Calculated properties

Compound & Space group & Case & Theory & Remark & Result \\
\hline
amorphous ternary oxide containing indium and gallium in a mole ratio of 1 to 1 & - & In atom (bonded to 5 O; 3.36 Å from the defect) at an O vacancy with one H 4.3 Å away (charge -1; as H on metal; the missing O was bonded to 1 In and 2 Ga; the metals nearest to the vacant site are Ga at 1.6 Å, Ga at 1.7 Å, In at 1.8 Å, Ga at 2.7 Å and Ga at 4.2 Å) & LAK on r²SCAN geometries & such values missed their lab check, which had only other elements; a learned potential made the glass; metals trap two of the electrons, and in HSE06 such forms are almost never as stable as charge +1 & indium-115 quadrupolar coupling C_Q -219 MHz \\
conversion of adsorbed CH3CH2OH to adsorbed CH3CH2O plus adsorbed hydrogen on Ru(0001) covered beforehand by 1.3 hfac per nm² & - & 1.59 nm² cell, hfac: hexafluoroacetylacetonate & RPBE//rev-vdW-DF2 & the barrier may be too high, as the path starts above the reactants' lowest state; the clean surface's cell may differ in width & change in transition-state energy from the clean surface, with both energies relative to the gas 0.12 eV \\
hexagonal Os (osmium) & P6_3/mmc, hexagonal & cadmium diffusion by exchange with a vacancy, occupying the Os lattice site, associated with a missing Os atom & r2SCAN meta-GGA & - & Bader atomic charge of cadmium in the transition-state configuration 0.33 e; Cd magnetic moment at the saddle point 0 μ_B; relaxation volume at the saddle point 3.0 Å3; shortest Cd-Os interatomic distance at the saddle point 2.64 Å \\
β-trisilicon tetranitride & P6_3/m, hexagonal & Rh_Si, q = -1, S = 1, approximate C1 symmetry & HSE06 hybrid DFT & - & combined contribution of all nitrogen atoms to the net spin magnetisation 0.63 electrons; combined contribution of all rhodium atoms to the net spin magnetisation 1.27 electrons; combined contribution of all silicon atoms to the net spin magnetisation 0.10 electrons \\
amorphous InGaZnO4 of low density (4.75 g/cm³) & - & O atom (neighbours Ga at 1.85 Å (which has 5 O), Ga at 1.90 Å (5 O), Ga at 1.91 Å (5 O)), defect-free, quenched sample 5, 1 eV broadening, energy scale calibrated to ZnO's measured peak & r²SCAN with half a core hole & not checked against measurements; a learned potential made the glass & O K-edge absorption intensity at the top of peak 1 of 3 (as a cross section) 1.10 Mb; peak absorption cross section at the oxygen K edge (2nd peak out of 3) 0.80 Mb; peak absorption cross section σ_peak at the oxygen K edge (3rd peak out of 3) 0.58 Mb \\
Zn2SnO4 (P4122) with 6.25% Ta substitution for Zn (1.5×10²¹ cm⁻³) & - & ordered neutral dopant array, site with 6 oxygen neighbours, undoped r2SCAN cell, site symmetry 1 & r2SCAN meta-GGA & not checked against measurements & average first-shell distance around tantalum 2.107 Å; minimum nearest-neighbor bond length d_min of Ta 1.908 Å; maximum nearest-neighbor (NN) distance d_max of Ta 2.321 Å; Ta off-centering distance 0.25 Å; magnetic moment per dopant atom 0.74 μ_B; avg. NN bond length of the replaced host atom (undoped) 2.123 Å \\
monoclinic HfO2 & P21/c & Nb on Hf's site next to interstitial F, charge +1, spin 1/2, about C1 symmetry, nucleus: Hf with 7 O at 2.06 to 2.22 Å, 2.18 Å from the atom with the most spin & DD-PBE0 on HSE06 geometries & - & N↑ − N↓ in the atom's Voronoi cell -0.014 electrons \\
wurtzite zinc monoxide & - & Tc replacing Zn, charge +2, spin 1/2, about Cs symmetry, nucleus: O with 3 Zn at 1.95 to 1.97 Å and 1 Tc at 2.15 Å, 2.15 Å from the atom with the most spin & HSE06 hybrid DFT & the ground state is unsure; rough, as it's sensitive to the k-mesh & isotropic hyperfine interaction with the oxygen-17 nucleus 2.04 MHz; A_dip(¹⁷O) (A∥ = A_iso + 2A_dip) -1.93 MHz \\
EtOH adsorbed on GaN(0001), with H on three in four of the top Ga atoms & - & coverage 0.95 per nm², intact & r²SCAN+rVV10 & the slab has an unscreened polarization field & E_def,surf 0.21 eV; adsorbate deformation energy 0.06 eV; interaction energy between the deformed adsorbate and the deformed surface -1.88 eV; dispersion component of the adsorption energy from the nonlocal correlation functional -0.26 eV \\
gaseous NbCl4(OSiMe3) & - & name: tetrachloro(trimethylsiloxo)niobium & binary-encounter-Bethe (BEB) theory on Hartree-Fock orbitals with an ωB97M-V threshold & not checked against measurements & electron-impact TICS at 100 eV 26.9 Å²; electron-impact TICS at 200 eV 21.3 Å²; electron-impact TICS at 500 eV 12.5 Å²; electron-impact TICS at 1000 eV 7.54 Å² \\
bare (111)-oriented Al & - & band of the Al-Cl stretch of Cl bonded to Al and Mo (3 modes per cell) at the reacting site after the step MoOCl4 → MoOCl3* + Cl*, 1.1 nm² surface cell & r²SCAN+rVV10 & not checked against measurements; the product may have lower forms & absolute IR intensity A per cell (E-field perpendicular to the surface) 13 km/mol \\
a free-standing (001) film of 6 cation layers cut from monoclinic (P21/c) HfO2 & - & 2×1 cell, bare, doped with 1 Nb for Hf and 1 N for O per 53 Å² cell, dopants in the outermost cation layer & r²SCAN+rVV10 & not checked against measurements & niobium dissolution energy (monoclinic NbON in, monoclinic HfO2 out) -0.188 eV per Nb; change in the vacuum level difference across the slab relative to the undoped slab (surface closer to the dopants minus surface farther away) 0.00 eV \\
isolated Pd adatom on Rh(111) at an A step (square microfacet) & - & - & transition-state theory on PBEsol & the same calculation in r2SCAN+rVV10 missed its lab check on barriers & hopping rate per path for step descent at 25 °C 120 s⁻¹; hopping rate per path for step descent at 100 °C 13000 s⁻¹; hopping rate per path for step descent at 250 °C 2.8e+06 s⁻¹; hopping rate per path for step descent at 400 °C 5.5e+07 s⁻¹ \\
monoclinic gallium sesquioxide & - & Li_Ga–Cl_O, net charge -1, Ga and O sites with Ga–O bond lengths of 1.84–1.87 Å (×4) and 1.84–1.94 Å (×3) respectively & r2SCAN meta-GGA & - & average Bader charge of 4 O atoms 3.9 Å from the defect center -1.31 e; average Bader charge of 2 O atoms 4.0 Å from the defect center -1.31 e; QTAIM charge of a single Ga atom 4.1 Å away from the defect centre 1.90 e \\
wurtzite beryllium monoxide & - & B_Be, total magnetization (μB): 0 for q = -3, 1 for q = -4, metastable minimum for q = -3 & r2SCAN meta-GGA & the same atoms are lower as another defect; an unsure charge correction & generalised configuration coordinate offset ΔQ between the -3 and -4 charge states 2.04 amu^½ Å; max. atomic displacement, -3/-4 0.48 Å \\
H3O⁺-mediated Ge–O bond hydrolysis in Ge(SiH3)3–OH (SiGe cluster model) in aqueous solution & - & 3 extra explicit H2O, [etchant] = 1 M, associative pathway & LC-ωPBE-D3(BJ)/SMD//B3LYP-D4 & this method missed its lab check; a structure keeps a stray imaginary mode & Gibbs free energy of the intermediate (adduct) relative to the separated reactants at 25 °C 19.2 kJ mol⁻¹ \\
Ir_Al in Al3Ti(110) (Al termination, depth 4.0 Å) & - & Ir moves off-site on relaxation & rev-vdW-DF2 & this method missed its lab check on pure metals & energy to replace one aluminum atom with iridium using the elemental solids as reservoirs 0.28 eV \\
NbSi2 & P6222 & P trapped at a vacancy of Nb, P next to 4 Nb and 9 Si, host Si displaced off the lattice sites, including the vacancy's formation, P taken from PH3 with release of H2, removed Nb referred to the pure element & r²SCAN+rVV10 on rescaled r²SCAN geometries & not checked against measurements & energy of solution ΔE_sol (ZPE not included) 4.51 eV; solution energy E_sol with r²SCAN ZPE 4.32 eV \\
the reaction HCO* → CO* + H* on Al/Ru-terminated RuAl(110) & - & - & rev-vdW-DF2 & this method missed its lab check & ETS − EIS, with the adsorbed reactant as initial state 0.52 eV \\
a-InGaZnO (In:Ga:Zn = 5:1:3) & - & O atom (of a hydroxyl; neighbours Zn at 2.10 Å (which has 5 O), In at 2.16 Å (6 O), In at 2.23 Å (5 O); H at 0.977 Å; 0.98 Å from the defect) at interstitial H (charge +1; as a hydroxyl; nearest metals Zn at 2.4 Å, Zn at 2.5 Å, Zn at 2.5 Å, In at 2.6 Å and In at 2.7 Å) & r²SCAN with half a core hole & such values missed their lab check; a learned potential made the glass; the structure isn't a minimum in HSE06; includes a lasting rearrangement of the glass & O K-edge absorption onset shift relative to the same atom without the defect 1.95 eV; ΔE_centroid (O K-edge XAS, relative to the same atom without the defect) 1.28 eV \\
trigonal lithium metaniobate & - & Ar_i & r2SCAN meta-GGA & the spin is unsure; a lower state may be missing; the guest may have taken a host atom's site & N_unpaired (q = +4) 0.0; N_unpaired (q = +3) 1; N_unpaired (q = +2) 0.0; N_unpaired (q = 0) 0.0; Ar local moment for q = +3 (PAW sphere) 0.00 μ_B \\
H loss from adsorbed CH3OH to give CH2OH* and H* on Ir(111) after preadsorption of 1.9 C5H5 per nm² & - & supercell area of 1.61 nm² & rev-vdW-DF2 & this method missed its lab check on clean surfaces' barriers; the layer has a lower arrangement that the search missed; any barrier to entering the layer is left out & transition-state energy relative to the gas-phase reactant 0.19 eV \\
the gas-phase protolysis MoO(OH)2Cl2 + H2O → MoO(OH)3Cl + HCl & - & - & ωB97M-V//ωB97X-D3(BJ) & this method missed its lab check on transition metals' reaction enthalpies & reaction enthalpy ΔHr (298 K) 13.8 kJ mol⁻¹; ΔrG(100 °C, 1 bar) 13.9 kJ mol⁻¹; ΔrG(200 °C, 1 bar) 13.8 kJ mol⁻¹; ΔrG(300 °C, 1 bar) 13.7 kJ mol⁻¹; ΔrG(400 °C, 1 bar) 13.4 kJ mol⁻¹ \\
Mo atom dissolved interstitially in amorphous Y2Si2O7 & - & charge q = +1, EF − E_VBM = Eg/2, mean of the per-cell minimum-energy sites & r2SCAN meta-GGA & not checked against measurements; a learned potential made the glass & solution energy with respect to elemental bulk Mo 2.87 eV; insertion energy relative to an isolated Mo atom -2.75 eV \\
amorphous ternary oxide containing indium and gallium in a mole ratio of 1 to 5 & - & Ga atom (bonded to 4 O; 3.91 Å from the defect) at interstitial H (charge -1; as H on metal; nearest metals Ga at 1.5 Å, Ga at 2.3 Å, Ga at 2.9 Å, Ga at 3.3 Å and In at 3.4 Å) & HSE06 on r²SCAN geometries & such values missed their lab check; a learned potential made the glass; usually not the lowest form at this charge; the sign means little, as η is near 1 & ⁷¹Ga C_Q -18.1 MHz \\
amorphous Ga-Zn oxide (Ga:Zn = 1:5) & - & Ga atom (bonded to 4 O; 3.23 Å from the defect) at interstitial H (charge +1; as a hydroxyl; nearest metals Zn at 2.4 Å, Ga at 2.5 Å, Zn at 2.6 Å, Zn at 2.6 Å and Zn at 2.8 Å) & r2SCAN meta-GGA & such values missed their lab check; a learned potential made the glass; includes a lasting rearrangement of the glass & ⁷¹Ga C_Q -4.6 MHz; electric field gradient asymmetry parameter 0.09 \\
bare (110)-oriented Mo & - & band of the antisymmetric C-H stretch of CH3 bonded to three Mo (one mode per cell) at the reacting site after the step GaMe3 → GaMe2* + Me*, 1.1 nm² surface cell & r²SCAN+rVV10 & not checked against measurements; the product may have lower forms & absolute IR intensity A per cell (E-field perpendicular to the surface) 0.0 km/mol \\
2H-MoS2 & P63/mmc & C on S's site next to Ti on Mo's site, 2H polytype, at the measured lattice, charge 0 & r2SCAN meta-GGA & such values missed their lab check, which had only other elements & initial-state shift in S 2p core-electron binding energy (ΔCEBE) from its perfect-crystal value, for a single atom 2.3 Å from the defect center 0.57 eV; initial-state contribution to the Mo 3d XPS binding-energy shift from the pristine crystal, averaged over 2 atoms 2.4 Å from the defect centre -0.24 eV; initial-state contribution to the S 2p XPS binding-energy shift from the pristine crystal, averaged over 2 atoms 2.8 Å from the defect centre -0.41 eV; initial-state contribution to the S 2p XPS binding-energy shift from the pristine crystal, averaged over 2 atoms 3.3 Å from the defect centre -0.08 eV; initial-state shift in Mo 3d core-electron binding energy (ΔCEBE) from its perfect-crystal value, for a single atom 3.5 Å from the defect center -0.09 eV; initial-state contribution to the S 2p XPS binding-energy shift from the pristine crystal, averaged over 2 atoms 3.5 Å from the defect centre -0.43 eV \\
1L-PtSe2 on polar 1L-CuGaP2Se6 & - & √3×√3/1×1 supercell, twist angle 30°, polar layer strained to match, its polarization pointing toward PtSe2, which is on its Cu side & optB86b-vdW & not checked against measurements; sensitive to the choice of valence shells & binding energy between the layers 23.31 meV Å⁻²; vdW gap d_vdW (atomic plane to atomic plane) 2.690 Å \\
hydroxylated α-Al2O3(0001) (15.3 bridging OH/nm²) & - & band of the antisymmetric C-H stretch of CH3 bonded to Al (4 modes per cell) at the reacting site after the step O-SiMe3* + AlMe3 → O-AlMe2* + SiMe4 (earlier: SiMe3(NMe2) binds at O-H and loses NMe2 as HNMe2), 1.4 nm² surface cell & r²SCAN+rVV10 & such values missed their lab check in r2SCAN+rVV10; the product may have lower forms & intensity-weighted mean harmonic frequency 3055 cm⁻¹; anharmonicity-corrected wavenumber (Morse model) 2926 cm⁻¹; harmonic vibrational frequency upon H-to-D isotopic substitution 2256 cm⁻¹ \\
ferroelectric orthorhombic (Pca2_1) Hf0.5Zr0.5O2(111) sandwiched between short-circuited Rh(111) electrodes & - & 6 cation planes thick, ordered alloy, fcc Rh strained to fit the film, abrupt single-domain model, polarization counted from cubic fluorite, polarized from bottom to top, with one O vacancy just above cation plane 4 from the bottom (by its place in the cubic fluorite), on a site that is fourfold in the bulk, one per 45 Å², neutral cell, planes counted from the interface that the polarization points away from & r²SCAN+rVV10 & not checked against measurements & change in band position relative to the Fermi level in cation plane 1 on introducing the defect -0.06 eV; change in band position relative to the Fermi level in cation plane 2 on introducing the defect -0.15 eV; change in band position relative to the Fermi level in cation plane 3 on introducing the defect -0.26 eV; change in band position relative to the Fermi level in cation plane 4 on introducing the defect -0.07 eV; change in band position relative to the Fermi level in cation plane 5 on introducing the defect -0.18 eV; change in band position relative to the Fermi level in cation plane 6 on introducing the defect -0.05 eV \\
a-InGaZnO (In:Ga:Zn = 2:1:2) & - & In atom (bonded to 5 O; 2.76 Å from the defect) at interstitial H (charge +1; as a hydroxyl; nearest metals Zn at 2.5 Å, In at 2.7 Å, Zn at 2.7 Å, In at 2.8 Å and In at 3.5 Å) & LAK on r²SCAN geometries & such values missed their lab check, which had only other elements; a learned potential made the glass; includes a lasting rearrangement of the glass & indium-115 quadrupolar coupling C_Q -70 MHz \\